DFT results

Task: estimate the PBE result for Ce3Ga11 (Immm).
Answer: volume per atom 20.1 Å^3/atom